| Formula | Symmetry | Functional | Mean Bader basin volume (Ti) [Å³] | Mean Bader basin volume (Fe) [Å³] | Mean Bader basin volume (Ge) [Å³] | Mean Bader basin volume (Si) [Å³] |
|---|---|---|---|---|---|---|
| orthorhombic Fe₄Ge₂Si₂Ti₃ | Immm | r²SCAN | 10.5 | 12.7 | 19.9 | 14.7 |